DFT results

ordered Si0.5Sn0.5 (space group Pmna), aluminum dopant on a tin site, 1 in 16
functional: MS-B86bl
remark: doubtful: it includes the strain energy of another functional's geometry
substitution energy E_sub: -0.3 eV

La4Bi3Te (space group I4/mmm), germanium dopant on a bismuth site (site 1 of 2), 1 in 12
functional: PET-OMat-S (machine-learned potential)
substitution energy E_sub: 0.3 eV